First-principles data

crystal, symmetry, case, functional, result
SnP, "Fm-3m, #225", same cell size and shape as SnAs, DFT (PBEsol), electronic DOS in a window of about ±0.2 eV centered on the Fermi energy 0.348 states/eV per atom; ⟨vF⟩ 13.22 10⁵ m/s; modulus of rigidity (Hill average) 35.55 GPa; polycrystalline Young's modulus (Hill) 85.85 GPa; elastic constant C11 106.7 GPa; elastic constant C12 20.01 GPa
Ti2CdC2, "P4mm, #99", external pressure of 10 GPa, DFT (PBE), electronic DOS in a window of about ±0.2 eV centered on the Fermi energy 0.338 states/eV per atom